{"formula": "a Si dangling bond (backed by three C) near the interface of SiO2 on the polar faces of 4H-SiC", "case": "0.8 Å into the 4H-SiC from interface 1, the Si face, (0001), of 4H-SiC against SiO2", "xc": "r²SCAN", "remark": "one site in one model; the same calculation in HSE06 failed its lab check", "transition level above valence band of 4H-SiC (+1/0) [eV]": 1.26}